We ran PBEsol on Co4FeGa3 (R-3m) and found that its unit cell dimension a is 3.994 Å and its unit cell dimension c is 19.67 Å.